compound	symmetry	functional	volume [A^3/atom]
Ir5 Pt1	Cmmm	SevenNet-l3i5 (machine-learned potential)	14.8
O8 Pb2 Ti3	C2/m	r2SCAN	13.9